Relaxed structures from a DFT study of Ru on W's site beside an adatom of H in free-standing monolayer 2H-WS2

They can include metastable forms and reference structures, such as a clean host or a free molecule. Learned potentials proposed many of the starting structures, and made any amorphous part.

A slab (HRuS72W35, charge +2, net moment 1 μB), relaxed in r2SCAN+rVV10:
109
Lattice="19.0199 0 0 -9.5099 16.4717 0 0 0 19" pbc="T T F"
S 0.01 1.846 7.335
S 3.178 1.834 7.321
S 6.35 1.834 7.32
S 9.518 1.834 7.33
S 12.688 1.83 7.349
S -1.587 4.569 7.341
S 1.589 4.592 7.319
S 4.764 4.58 7.32
S 7.933 4.579 7.327
S 11.099 4.575 7.336
S 14.266 4.566 7.343
S -3.174 7.315 7.335
S -0.002 7.322 7.327
S 3.175 7.324 7.326
S 6.348 7.324 7.329
S 9.513 7.323 7.336
S 12.678 7.319 7.337
S -4.761 10.064 7.335
S -1.588 10.064 7.329
S 1.586 10.066 7.33
S 4.759 10.066 7.338
S 7.93 10.071 7.349
S 11.088 10.07 7.343
S -6.345 12.811 7.341
S -3.169 12.807 7.327
S 0.002 12.811 7.33
S 3.173 12.812 7.345
S -7.905 15.556 7.334
S -4.738 15.55 7.319
S -1.579 15.557 7.326
S 1.588 15.558 7.339
S 15.854 1.799 7.376
S 6.337 12.811 7.37
S 9.486 12.83 7.376
S 4.755 15.553 7.37
S 7.941 15.565 7.489
W 6.346 0.006 8.887
W 9.508 0.004 8.895
W 12.668 0.002 8.916
Ru 0.096 0.054 8.859
W -1.568 2.747 8.915
W 4.764 2.749 8.883
W 7.929 2.748 8.89
W 11.095 2.748 8.903
W 14.269 2.746 8.92
W 1.593 2.77 8.884
W 0.005 5.496 8.893
W 3.179 5.492 8.887
W 6.345 5.492 8.89
W 9.513 5.491 8.897
W 12.681 5.489 8.903
W 15.847 5.487 8.903
W -1.586 8.233 8.894
W 1.586 8.234 8.891
W 4.759 8.231 8.895
W 7.928 8.233 8.903
W 11.095 8.236 8.903
W 14.263 8.234 8.9
W -3.172 10.98 8.894
W -0.002 10.979 8.893
W 3.167 10.975 8.902
W 6.337 10.968 8.916
W 9.513 10.983 8.92
W 12.676 10.979 8.903
W -7.914 13.739 8.915
W -4.747 13.726 8.893
W -1.586 13.726 8.891
W 1.579 13.725 8.902
W 4.742 13.718 8.929
W -6.314 16.465 8.884
W 7.894 13.693 8.971
W 6.297 16.46 8.971
S 0.023 1.83 10.432
S 3.179 1.835 10.443
S -7.913 15.575 10.432
S 6.344 1.834 10.452
S 9.505 1.833 10.461
S 12.67 1.838 10.477
S 15.852 1.844 10.496
S -1.575 4.585 10.466
S 1.594 4.588 10.455
S 4.761 4.575 10.452
S 7.926 4.575 10.456
S 11.093 4.578 10.466
S 14.264 4.583 10.474
S -3.169 7.322 10.463
S 0.002 7.323 10.457
S 3.171 7.317 10.454
S 6.341 7.314 10.461
S 9.512 7.316 10.466
S 12.681 7.32 10.466
S 4.744 10.048 10.468
S -4.753 10.065 10.463
S -1.587 10.064 10.457
S 1.579 10.059 10.459
S 7.928 10.052 10.477
S 11.102 10.06 10.474
S -6.326 12.814 10.466
S -3.166 12.81 10.457
S -0.008 12.808 10.459
S 3.148 12.797 10.476
S 6.301 12.767 10.502
S 9.524 12.805 10.496
S 4.698 15.543 10.503
S -4.739 15.557 10.455
S -1.587 15.558 10.454
S 1.565 15.555 10.468
S 7.815 15.492 10.628
H 7.057 15.054 11.681

A slab (HRuS72W35, charge +2, net moment 1 μB), relaxed in r2SCAN+rVV10:
109
Lattice="19.0199 0 0 -9.5099 16.4717 0 0 0 19" pbc="T T F"
S 0.007 1.847 7.669
S 3.178 1.834 7.652
S 6.351 1.835 7.652
S 9.52 1.834 7.665
S 12.692 1.829 7.692
S 15.856 1.783 7.731
S -1.591 4.566 7.679
S 1.589 4.591 7.652
S 4.765 4.581 7.652
S 7.935 4.58 7.66
S 11.101 4.575 7.673
S 14.266 4.56 7.685
S -3.176 7.314 7.671
S -0.003 7.322 7.66
S 3.175 7.325 7.659
S 6.349 7.326 7.665
S 9.513 7.325 7.673
S 12.677 7.318 7.675
S -4.763 10.063 7.671
S -1.588 10.063 7.664
S 1.587 10.068 7.666
S 4.759 10.07 7.678
S 7.931 10.075 7.693
S 11.083 10.074 7.685
S -6.35 12.81 7.679
S -3.17 12.807 7.66
S 0.003 12.811 7.666
S 3.179 12.815 7.694
S 6.344 12.822 7.737
S 9.473 12.838 7.731
S -7.905 15.553 7.669
S -4.738 15.55 7.652
S -1.578 15.557 7.659
S 1.591 15.557 7.678
S 4.768 15.554 7.737
S 7.934 15.56 7.869
W 6.346 0.006 9.218
W 9.507 0.004 9.23
Ru 0.099 0.056 9.188
W 4.764 2.75 9.215
W 7.929 2.748 9.223
W 11.095 2.748 9.241
W 1.594 2.769 9.217
W 0.005 5.495 9.227
W 3.179 5.492 9.218
W 6.346 5.491 9.223
W 9.513 5.491 9.233
W 12.68 5.489 9.242
W 15.846 5.487 9.241
W -1.587 8.233 9.228
W 1.585 8.233 9.225
W 4.758 8.23 9.23
W 7.928 8.233 9.241
W 11.094 8.236 9.242
W 14.262 8.233 9.236
W -3.173 10.98 9.228
W -0.003 10.979 9.228
W 3.165 10.974 9.243
W 12.676 10.978 9.241
W -4.748 13.727 9.227
W -1.587 13.726 9.224
W 1.577 13.725 9.243
W -6.314 16.466 9.217
W 12.663 0.004 9.261
W -1.57 2.746 9.257
W 14.27 2.742 9.268
W 6.335 10.962 9.261
W 9.51 10.986 9.269
W -7.916 13.738 9.257
W 4.739 13.716 9.29
W 7.901 13.697 9.353
W 6.305 16.465 9.353
S 0.02 1.834 10.768
S 3.181 1.836 10.775
S 6.343 1.834 10.783
S 9.503 1.833 10.796
S 12.665 1.84 10.822
S -1.574 4.589 10.802
S 1.596 4.588 10.787
S 4.761 4.575 10.784
S 7.925 4.575 10.791
S 11.091 4.578 10.803
S 14.263 4.585 10.815
S -3.168 7.323 10.798
S 0.001 7.323 10.791
S 3.17 7.315 10.788
S 6.339 7.311 10.796
S 9.511 7.314 10.804
S 12.681 7.32 10.804
S 4.74 10.041 10.809
S 7.926 10.047 10.822
S -4.751 10.065 10.799
S -1.588 10.063 10.791
S 1.575 10.056 10.795
S 11.103 10.058 10.815
S -6.322 12.813 10.802
S -3.167 12.81 10.791
S -0.013 12.806 10.795
S 3.137 12.791 10.823
S -7.91 15.571 10.768
S -4.738 15.558 10.787
S -1.589 15.558 10.788
S 1.557 15.554 10.809
S 15.856 1.854 10.854
S 6.287 12.74 10.861
S 9.534 12.804 10.854
S 4.669 15.545 10.861
S 7.59 15.362 11.176
H 8.755 16.026 11.348

A slab (HRuS72W35, net moment 1 μB), relaxed in r2SCAN+rVV10:
109
Lattice="19.0199 0 0 -9.5099 16.4717 0 0 0 19" pbc="T T F"
S -0.005 1.974 7.308
S 3.172 1.83 7.379
S 6.347 1.825 7.402
S 9.524 1.825 7.423
S 12.702 1.82 7.446
S -1.597 4.604 7.412
S 1.595 4.639 7.372
S 4.764 4.582 7.394
S 7.935 4.57 7.415
S 11.106 4.564 7.431
S 14.272 4.557 7.436
S -3.177 7.328 7.423
S -0.004 7.35 7.403
S 3.177 7.343 7.404
S 6.347 7.32 7.418
S 9.515 7.312 7.431
S 12.682 7.31 7.433
S -4.762 10.064 7.429
S -1.589 10.076 7.42
S 1.588 10.082 7.419
S 4.76 10.072 7.43
S 7.925 10.056 7.445
S 11.088 10.055 7.443
S -6.352 12.798 7.426
S -3.174 12.81 7.419
S 0.005 12.817 7.424
S 3.184 12.819 7.445
S -7.922 15.518 7.391
S -4.754 15.545 7.4
S -1.581 15.555 7.417
S 1.601 15.555 7.435
S 15.864 1.779 7.469
S 6.352 12.812 7.474
S 9.478 12.79 7.479
S 4.795 15.551 7.482
S 8.006 15.556 7.62
Ru 0.165 0.238 8.803
W 4.752 2.745 8.949
W 1.577 2.805 8.915
W -6.355 16.452 8.943
W 6.332 -0.001 8.969
W 7.926 2.738 8.975
W 11.102 2.737 8.996
W 14.284 2.736 9.012
W -1.556 2.77 8.968
W -3.171 5.5 8.987
W 0.008 5.519 8.958
W 3.178 5.506 8.955
W 6.341 5.483 8.971
W 9.514 5.479 8.988
W 12.688 5.48 8.996
W -4.755 8.235 8.993
W -1.586 8.246 8.98
W 1.586 8.246 8.972
W 4.756 8.233 8.98
W 7.925 8.219 8.995
W 11.098 8.221 8.998
W -3.174 10.983 8.986
W -0.002 10.987 8.984
W 3.169 10.979 8.995
W 6.334 10.961 9.012
W 9.507 10.954 9.022
W 12.679 10.976 8.998
W -4.761 13.727 8.978
W -1.588 13.727 8.982
W 1.584 13.725 8.997
W 4.755 13.713 9.034
W 11.081 13.681 9.003
W 0 16.469 8.986
W 3.174 16.468 9.012
W 7.91 13.657 9.096
W 6.356 16.441 9.082
S 3.146 1.834 10.486
S 6.324 1.83 10.525
S 9.504 1.826 10.548
S 0.031 1.853 10.472
S -1.565 4.598 10.531
S 1.593 4.597 10.513
S 4.748 4.566 10.521
S 7.919 4.564 10.54
S 0.004 7.332 10.535
S 3.168 7.319 10.533
S 6.333 7.301 10.545
S -1.586 10.071 10.546
S 1.578 10.064 10.547
S -3.175 12.817 10.544
S -7.996 15.569 10.474
S -4.78 15.566 10.527
S -1.598 15.559 10.54
S 12.685 1.831 10.569
S 15.893 1.846 10.575
S 11.097 4.567 10.556
S 14.278 4.576 10.562
S -3.163 7.328 10.551
S 9.511 7.301 10.557
S 12.687 7.31 10.558
S 4.741 10.042 10.56
S 7.918 10.03 10.575
S 11.107 10.042 10.569
S -4.751 10.066 10.556
S 6.3 12.744 10.612
S -6.33 12.811 10.558
S -0.01 12.812 10.551
S 3.151 12.798 10.572
S 9.536 12.764 10.604
S 4.723 15.549 10.596
S 1.572 15.554 10.56
S 7.835 15.459 10.826
H 6.919 14.938 11.692

A slab (HRuS72W35, net moment 1 μB), relaxed in r2SCAN+rVV10:
109
Lattice="19.0199 0 0 -9.5099 16.4717 0 0 0 19" pbc="T T F"
S 3.176 1.834 7.735
S -0.003 1.984 7.666
S 1.597 4.646 7.725
S 4.767 4.585 7.748
S 6.35 1.826 7.758
S 9.527 1.825 7.782
S 12.707 1.819 7.813
S 15.866 1.764 7.844
S -1.601 4.602 7.774
S 7.939 4.571 7.772
S 11.108 4.564 7.792
S 14.272 4.552 7.8
S -3.179 7.327 7.783
S 3.176 7.347 7.759
S 6.349 7.323 7.776
S 9.516 7.314 7.792
S 12.681 7.31 7.795
S -0.007 7.351 7.759
S -4.766 10.064 7.79
S -1.592 10.077 7.778
S 1.586 10.084 7.777
S 4.757 10.074 7.791
S 7.925 10.06 7.812
S 11.084 10.059 7.809
S -6.358 12.798 7.792
S -3.177 12.81 7.779
S 0.003 12.818 7.783
S 3.185 12.821 7.814
S -7.917 15.515 7.756
S -4.753 15.546 7.759
S -1.58 15.555 7.774
S 1.602 15.554 7.797
S 6.348 12.815 7.851
S 9.465 12.798 7.858
S 4.799 15.547 7.861
S 8.014 15.557 8.042
Ru 0.196 0.265 9.162
W 6.334 0 9.326
W 4.755 2.749 9.304
W 7.928 2.74 9.332
W -1.554 2.77 9.333
W 1.583 2.817 9.27
W -3.172 5.501 9.349
W 0.008 5.522 9.315
W 3.18 5.511 9.309
W 6.343 5.485 9.327
W 9.515 5.48 9.347
W -1.588 8.247 9.337
W 1.584 8.247 9.328
W 4.755 8.233 9.337
W -3.176 10.984 9.345
W -0.005 10.987 9.342
W -4.762 13.728 9.339
W -1.59 13.728 9.34
W -6.35 16.457 9.302
W -0.001 16.47 9.345
W 11.103 2.737 9.358
W 14.288 2.734 9.381
W 12.688 5.479 9.358
W -4.756 8.235 9.353
W 7.925 8.219 9.356
W 11.098 8.221 9.361
W 3.164 10.977 9.357
W 6.327 10.957 9.38
W 9.505 10.955 9.392
W 12.678 10.975 9.362
W 1.579 13.725 9.36
W 4.75 13.71 9.412
W 11.081 13.68 9.374
W 3.17 16.466 9.38
W 7.896 13.641 9.491
W 6.345 16.439 9.473
S 3.152 1.842 10.843
S 0.041 1.877 10.835
S -7.977 15.564 10.846
S 6.326 1.833 10.882
S 9.502 1.827 10.907
S 12.683 1.833 10.935
S -1.564 4.603 10.89
S 1.597 4.606 10.869
S 4.75 4.57 10.875
S 7.919 4.565 10.897
S 11.096 4.567 10.917
S 14.279 4.578 10.926
S -3.163 7.329 10.911
S 0.003 7.333 10.892
S 3.166 7.32 10.889
S 6.332 7.3 10.903
S 9.51 7.3 10.918
S 12.687 7.309 10.92
S 4.733 10.035 10.922
S 7.916 10.026 10.94
S 11.108 10.04 10.935
S -4.751 10.065 10.917
S -1.589 10.071 10.905
S 1.573 10.061 10.906
S -6.326 12.808 10.923
S -3.177 12.818 10.903
S -0.016 12.811 10.911
S 3.139 12.792 10.939
S -4.776 15.57 10.887
S -1.6 15.56 10.898
S 1.564 15.553 10.923
S 15.898 1.845 10.951
S 6.277 12.716 10.998
S 9.536 12.761 10.982
S 4.694 15.546 10.979
S 7.605 15.318 11.334
H 8.782 15.972 11.287

A slab (HRuS72W35, charge +1), relaxed in r2SCAN+rVV10:
109
Lattice="19.0199 0 0 -9.5099 16.4717 0 0 0 19" pbc="T T F"
S 3.174 1.832 7.339
S -0.016 1.882 7.329
S -7.887 15.515 7.329
S 6.35 1.831 7.36
S 9.52 1.832 7.382
S 12.692 1.829 7.407
S 15.85 1.788 7.442
S -1.597 4.579 7.385
S 1.585 4.6 7.351
S 4.762 4.582 7.36
S 7.933 4.579 7.377
S 11.1 4.574 7.393
S 14.265 4.562 7.403
S -3.176 7.318 7.389
S -0.003 7.328 7.374
S 3.174 7.328 7.372
S 6.348 7.327 7.382
S 9.512 7.324 7.393
S 12.677 7.318 7.396
S -4.76 10.06 7.389
S -1.585 10.065 7.381
S 1.59 10.071 7.382
S 4.762 10.073 7.394
S 7.931 10.076 7.407
S 11.084 10.071 7.403
S -6.342 12.798 7.385
S -3.164 12.803 7.374
S 0.007 12.812 7.382
S 3.182 12.817 7.403
S 6.354 12.829 7.445
S 9.475 12.83 7.441
S -4.733 15.543 7.351
S -1.575 15.555 7.372
S 1.596 15.558 7.394
S 4.778 15.558 7.445
S 7.94 15.565 7.524
Ru 0.122 0.069 8.78
W 6.341 0.002 8.925
W 9.508 0.002 8.945
W 4.755 2.744 8.913
W 7.925 2.745 8.936
W 1.576 2.759 8.893
W 0.003 5.496 8.932
W 3.173 5.489 8.925
W 6.341 5.489 8.936
W -1.585 8.235 8.945
W 1.586 8.235 8.938
W 4.756 8.232 8.945
W -3.17 10.98 8.945
W 0 10.98 8.944
W -4.748 13.725 8.932
W -1.585 13.726 8.938
W -6.332 16.456 8.893
W 12.671 0.004 8.973
W 11.095 2.746 8.958
W 14.269 2.742 8.982
W -1.577 2.753 8.955
W 9.51 5.49 8.951
W 12.68 5.488 8.961
W 15.848 5.491 8.956
W 7.926 8.234 8.958
W 11.094 8.235 8.961
W 14.264 8.234 8.956
W -6.34 10.977 8.956
W 3.169 10.979 8.956
W 6.34 10.97 8.973
W 9.509 10.985 8.981
W -7.914 13.728 8.955
W 1.583 13.725 8.956
W 4.745 13.72 8.993
W 7.906 13.733 9.055
W 6.337 16.45 9.055
S 0.005 1.777 10.425
S -7.967 15.586 10.425
S 3.157 1.822 10.456
S 6.329 1.83 10.488
S 9.499 1.83 10.51
S 12.669 1.836 10.536
S -1.571 4.587 10.509
S 1.587 4.564 10.484
S 4.751 4.565 10.488
S 7.918 4.571 10.504
S 11.09 4.576 10.52
S 14.267 4.584 10.53
S -3.166 7.324 10.516
S 0.004 7.319 10.502
S 3.168 7.31 10.499
S 6.336 7.31 10.51
S 9.509 7.314 10.52
S 12.681 7.32 10.522
S 4.744 10.047 10.521
S -4.749 10.067 10.516
S -1.584 10.065 10.508
S 1.58 10.058 10.509
S 7.926 10.052 10.536
S 11.104 10.062 10.53
S -6.322 12.816 10.509
S -3.169 12.814 10.502
S -0.009 12.809 10.509
S 3.148 12.797 10.534
S -4.762 15.562 10.484
S -1.595 15.559 10.499
S 1.564 15.555 10.521
S 15.866 1.853 10.555
S 6.308 12.764 10.559
S 9.539 12.812 10.555
S 4.699 15.55 10.559
S 7.785 15.474 10.826
H 6.855 14.938 11.671

A slab (HRuS72W35, charge +1), relaxed in r2SCAN+rVV10:
109
Lattice="19.0199 0 0 -9.5099 16.4717 0 0 0 19" pbc="T T F"
S 3.178 1.834 7.631
S -0.016 1.891 7.625
S 1.586 4.603 7.644
S -7.88 15.511 7.625
S -4.73 15.542 7.644
S 6.353 1.832 7.653
S 9.524 1.833 7.678
S 12.696 1.829 7.711
S -1.6 4.576 7.686
S 4.764 4.585 7.653
S 7.936 4.581 7.672
S 11.102 4.574 7.692
S 14.265 4.557 7.706
S -3.178 7.317 7.688
S -0.005 7.328 7.669
S 3.174 7.331 7.666
S 6.35 7.33 7.678
S 9.513 7.326 7.692
S 12.676 7.317 7.696
S -4.762 10.06 7.688
S -1.587 10.064 7.678
S 1.589 10.072 7.679
S 4.761 10.076 7.692
S 7.932 10.08 7.711
S 11.08 10.074 7.706
S -6.346 12.797 7.686
S -3.166 12.802 7.669
S 0.007 12.811 7.679
S 3.184 12.819 7.709
S -1.573 15.554 7.666
S 1.597 15.556 7.692
S 15.85 1.776 7.754
S 6.354 12.834 7.759
S 9.464 12.838 7.754
S 4.783 15.556 7.759
S 7.944 15.567 7.868
Ru 0.15 0.086 9.073
W 6.343 0.002 9.218
W 9.507 0.002 9.24
W 4.758 2.746 9.205
W 7.926 2.746 9.23
W 1.581 2.764 9.187
W 0.004 5.496 9.228
W 3.174 5.491 9.218
W 6.342 5.49 9.23
W 9.511 5.49 9.248
W -1.586 8.235 9.242
W 1.585 8.235 9.234
W 4.756 8.231 9.24
W -3.171 10.979 9.242
W -0.002 10.979 9.241
W -4.747 13.726 9.228
W -1.585 13.725 9.234
W -6.325 16.458 9.187
W 12.667 0.003 9.277
W 11.095 2.746 9.257
W 14.271 2.739 9.289
W -1.578 2.753 9.258
W 12.68 5.488 9.261
W 15.846 5.491 9.257
W 7.926 8.235 9.257
W 11.093 8.236 9.261
W 14.263 8.234 9.255
W 3.166 10.977 9.256
W 6.336 10.967 9.277
W 9.508 10.988 9.289
W 12.68 10.976 9.257
W -7.914 13.728 9.258
W 1.58 13.724 9.256
W 4.742 13.718 9.308
W 7.901 13.725 9.382
W 6.328 16.45 9.382
S 0.011 1.792 10.723
S 3.163 1.825 10.748
S -7.952 15.584 10.723
S 6.331 1.831 10.78
S 9.497 1.83 10.806
S 12.666 1.837 10.839
S -1.57 4.591 10.808
S 1.591 4.568 10.778
S 4.752 4.566 10.78
S 7.918 4.571 10.799
S 11.088 4.576 10.819
S 14.267 4.585 10.833
S -3.165 7.325 10.815
S 0.004 7.319 10.798
S 3.167 7.309 10.793
S 6.335 7.308 10.806
S 9.508 7.314 10.819
S 12.68 7.32 10.822
S 4.739 10.041 10.82
S 7.924 10.049 10.839
S -4.748 10.067 10.815
S -1.586 10.065 10.805
S 1.576 10.055 10.807
S 11.105 10.061 10.833
S -6.318 12.815 10.808
S -3.169 12.815 10.798
S -0.013 12.808 10.807
S 3.138 12.792 10.838
S -4.758 15.564 10.778
S -1.596 15.559 10.793
S 1.556 15.554 10.82
S 15.869 1.853 10.869
S 6.291 12.74 10.877
S 9.54 12.815 10.869
S 4.67 15.549 10.877
S 7.543 15.335 11.276
H 8.702 16.003 11.375

A slab (HRuS72W35, charge -1), relaxed in r2SCAN+rVV10:
109
Lattice="19.0199 0 0 -9.5099 16.4717 0 0 0 19" pbc="T T F"
S -0.005 2.055 7.283
S 3.165 1.828 7.411
S 6.343 1.817 7.44
S -1.6 4.63 7.437
S 4.765 4.579 7.421
S 7.938 4.559 7.449
S 1.602 4.678 7.385
S 6.347 7.313 7.449
S -0.005 7.373 7.428
S 3.179 7.36 7.429
S -4.776 15.547 7.446
S 9.527 1.817 7.462
S 12.715 1.812 7.487
S 15.884 1.766 7.504
S 11.112 4.553 7.467
S 14.28 4.551 7.469
S -3.176 7.339 7.454
S 9.519 7.298 7.465
S 12.689 7.301 7.468
S 7.918 10.037 7.479
S 11.095 10.037 7.48
S -4.762 10.066 7.465
S -1.591 10.09 7.454
S 1.588 10.096 7.452
S 4.759 10.075 7.462
S 9.478 12.745 7.51
S -6.356 12.792 7.456
S -3.183 12.817 7.463
S 0.003 12.826 7.463
S 3.191 12.824 7.486
S 6.36 12.805 7.511
S -7.961 15.513 7.453
S 4.816 15.546 7.526
S -1.587 15.555 7.459
S 1.608 15.555 7.477
S 8.084 15.559 7.733
Ru 0.223 0.387 8.84
W 1.569 2.851 8.925
W 4.745 2.746 8.979
W 7.925 2.73 9.011
W 11.11 2.729 9.033
W 14.302 2.732 9.046
W -1.532 2.791 8.983
W -3.169 5.512 9.018
W 0.012 5.545 8.979
W 3.182 5.525 8.978
W 6.34 5.477 9.001
W 9.518 5.468 9.022
W 12.696 5.47 9.03
W -4.752 8.235 9.027
W 4.756 8.236 9.01
W 7.925 8.204 9.027
W 11.104 8.204 9.032
W -1.585 8.258 9.011
W 1.586 8.26 9
W -6.338 10.974 9.035
W -3.177 10.987 9.023
W -0.003 10.996 9.019
W 3.171 10.981 9.03
W 6.328 10.954 9.049
W 11.059 13.621 9.042
W -4.777 13.728 9.02
W -1.592 13.73 9.023
W 1.587 13.726 9.037
W -6.386 16.445 8.985
W -3.189 16.467 9.01
W 0.002 16.465 9.027
W 9.505 10.922 9.057
W 7.931 13.599 9.141
W 4.768 13.708 9.076
W 6.38 16.429 9.121
W 3.188 16.461 9.053
S 3.13 1.846 10.512
S 0.054 1.928 10.522
S 1.598 4.628 10.533
S 4.743 4.568 10.547
S -8.066 15.553 10.489
S 6.315 1.83 10.559
S 9.506 1.822 10.585
S 12.701 1.828 10.604
S 15.924 1.843 10.6
S -1.558 4.615 10.551
S 7.918 4.557 10.572
S 11.103 4.559 10.59
S 14.29 4.572 10.594
S -3.159 7.335 10.584
S 0.006 7.346 10.564
S 3.168 7.33 10.561
S 6.33 7.292 10.574
S 9.513 7.288 10.589
S 12.694 7.3 10.592
S 4.739 10.038 10.594
S 7.911 10.007 10.609
S 11.113 10.02 10.603
S -4.751 10.064 10.593
S -1.587 10.079 10.581
S 1.578 10.07 10.58
S -6.339 12.804 10.607
S -3.184 12.821 10.581
S -0.01 12.816 10.59
S 3.156 12.798 10.609
S 4.743 15.546 10.637
S -4.806 15.57 10.569
S -1.604 15.56 10.58
S 1.579 15.554 10.599
S 6.302 12.725 10.66
S 9.54 12.707 10.651
S 7.881 15.436 10.841
H 6.967 14.932 11.717

A slab (HRuS72W35, charge -1, net moment 2 μB), relaxed in r2SCAN+rVV10:
109
Lattice="19.0199 0 0 -9.5099 16.4717 0 0 0 19" pbc="T T F"
S -0.021 1.946 7.327
S -7.835 15.479 7.327
S 3.175 1.832 7.371
S 6.351 1.827 7.396
S 9.518 1.827 7.421
S 12.683 1.822 7.447
S -1.602 4.598 7.412
S 1.588 4.624 7.378
S 4.759 4.585 7.396
S 7.93 4.577 7.415
S 11.097 4.572 7.431
S 14.26 4.566 7.439
S -3.176 7.324 7.424
S -0.004 7.339 7.41
S 3.173 7.339 7.41
S 6.343 7.328 7.421
S 9.509 7.323 7.431
S 12.677 7.318 7.433
S -4.754 10.058 7.424
S -1.582 10.067 7.419
S 1.59 10.076 7.422
S 4.758 10.077 7.435
S 7.92 10.071 7.447
S 11.086 10.065 7.439
S -6.329 12.784 7.412
S -3.155 12.797 7.41
S 0.012 12.809 7.422
S -4.711 15.533 7.378
S -1.566 15.549 7.41
S 1.597 15.552 7.435
S 15.834 1.797 7.47
S 3.183 12.818 7.45
S 6.348 12.828 7.476
S 9.474 12.812 7.47
S 4.774 15.553 7.475
S 8.007 15.603 7.656
Ru 0.317 0.182 8.773
W 4.752 2.742 8.943
W 1.57 2.788 8.915
W -6.309 16.436 8.916
W 7.923 2.742 8.972
W 11.09 2.743 8.995
W 14.259 2.745 9.015
W 17.409 2.776 8.975
W -3.171 5.5 8.989
W 0.002 5.507 8.963
W 3.17 5.501 8.959
W 6.337 5.489 8.972
W 9.508 5.488 8.987
W 12.677 5.49 8.996
W -4.755 8.235 8.991
W -1.586 8.24 8.981
W 1.584 8.242 8.977
W 4.753 8.236 8.984
W 7.922 8.231 8.995
W 11.094 8.232 8.996
W -6.331 10.974 8.99
W -3.166 10.977 8.982
W 0.001 10.981 8.985
W 3.166 10.978 8.998
W 6.33 10.975 9.015
W 9.508 10.974 9.015
W -4.739 13.719 8.963
W -1.579 13.721 8.977
W 1.581 13.723 8.998
W 4.749 13.722 9.038
W 11.109 13.686 8.975
W -3.16 16.465 8.959
W 0 16.468 8.984
W 3.161 16.464 9.015
W 15.798 0.004 9.09
W 7.903 13.678 9.09
S -0.001 1.822 10.461
S 3.152 1.819 10.474
S 6.324 1.827 10.518
S 9.495 1.828 10.545
S -1.573 4.593 10.539
S 1.586 4.575 10.515
S 4.745 4.562 10.518
S 7.915 4.568 10.538
S 0.002 7.323 10.537
S 3.165 7.314 10.536
S 6.332 7.308 10.545
S -1.584 10.066 10.546
S -6.317 12.812 10.54
S -3.166 12.811 10.537
S -7.933 15.558 10.461
S -4.754 15.556 10.515
S -1.592 15.554 10.536
S 12.664 1.834 10.57
S 15.854 1.868 10.585
S 11.088 4.575 10.554
S 14.264 4.588 10.561
S -3.165 7.326 10.552
S 9.507 7.313 10.554
S 12.681 7.32 10.556
S 4.741 10.048 10.562
S 7.921 10.048 10.571
S -4.747 10.066 10.552
S 1.578 10.059 10.55
S 11.106 10.057 10.561
S -0.009 12.807 10.55
S 3.148 12.798 10.573
S 6.305 12.763 10.613
S 9.545 12.794 10.585
S 4.696 15.549 10.613
S 1.563 15.552 10.562
S 7.847 15.51 10.785
H 6.95 14.993 11.673

A slab (HRuS72W35, charge -1), relaxed in r2SCAN+rVV10:
109
Lattice="19.0199 0 0 -9.5099 16.4717 0 0 0 19" pbc="T T F"
S -7.728 15.443 7.661
S -0.055 1.825 7.833
S 3.174 1.825 7.78
S 6.354 1.835 7.787
S 9.512 1.837 7.816
S -1.611 4.562 7.835
S 1.569 4.56 7.815
S 4.749 4.585 7.806
S 7.922 4.594 7.817
S 11.084 4.592 7.835
S -3.175 7.309 7.838
S -0.002 7.3 7.833
S 3.169 7.318 7.827
S 6.341 7.343 7.831
S 9.501 7.347 7.838
S 12.667 7.336 7.84
S -4.745 10.049 7.825
S -1.569 10.043 7.823
S 1.599 10.057 7.832
S 4.765 10.085 7.849
S 11.078 10.093 7.843
S -6.305 12.771 7.812
S -3.128 12.776 7.795
S 0.027 12.793 7.819
S -4.65 15.516 7.751
S -1.542 15.54 7.794
S 1.595 15.549 7.832
S 12.656 1.834 7.855
S 15.779 1.819 7.901
S 14.242 4.583 7.856
S 7.928 10.108 7.863
S 3.192 12.819 7.863
S 6.357 12.87 7.912
S 9.461 12.88 7.888
S 4.759 15.569 7.895
S 8.014 15.698 8.167
Ru 0.484 0.017 9.221
W 4.758 2.736 9.345
W -4.699 13.708 9.348
W -6.239 16.403 9.296
W -3.128 16.463 9.343
W 1.549 2.722 9.357
W 7.918 2.751 9.367
W 11.069 2.759 9.398
W 14.213 2.766 9.437
W 17.326 2.765 9.427
W -0.008 5.467 9.393
W 3.161 5.475 9.378
W 6.331 5.497 9.378
W 9.497 5.507 9.391
W 12.658 5.511 9.405
W 15.845 5.493 9.411
W -4.754 8.236 9.398
W -1.584 8.223 9.393
W 1.584 8.224 9.391
W 4.751 8.237 9.396
W 7.92 8.256 9.405
W 11.086 8.259 9.402
W -6.322 10.969 9.39
W -3.151 10.965 9.379
W 0.009 10.966 9.388
W 3.168 10.976 9.409
W 6.336 10.996 9.43
W 9.518 11.022 9.424
W -1.564 13.711 9.367
W 1.581 13.721 9.401
W -7.86 13.75 9.363
W 0.001 16.469 9.377
W 3.134 16.468 9.425
W 15.721 0.056 9.545
W 4.738 13.741 9.461
W 7.897 13.769 9.516
S -0.059 1.738 10.879
S 3.177 1.789 10.881
S 6.334 1.822 10.913
S 9.481 1.832 10.942
S 1.579 4.528 10.939
S 4.747 4.553 10.926
S 7.909 4.576 10.939
S 3.165 7.299 10.949
S -6.288 12.812 10.923
S -3.143 12.799 10.932
S -0.004 12.797 10.95
S -4.688 15.538 10.903
S -1.576 15.546 10.927
S -7.784 15.55 10.902
S 12.618 1.844 10.984
S 15.772 1.906 11.038
S -1.59 4.584 10.984
S 11.068 4.592 10.96
S 14.233 4.613 10.979
S -3.17 7.324 10.965
S 0.002 7.301 10.952
S 6.333 7.318 10.954
S 9.501 7.334 10.961
S 12.669 7.341 10.964
S 1.581 10.048 10.96
S -4.736 10.066 10.955
S -1.576 10.054 10.95
S 4.745 10.054 10.972
S 7.934 10.081 10.979
S 11.106 10.088 10.969
S 3.14 12.796 10.985
S 6.307 12.784 11.028
S 9.554 12.873 10.985
S 1.543 15.551 10.966
S 4.628 15.555 11.055
H 8.741 16.134 11.098
S 7.578 15.464 11.339
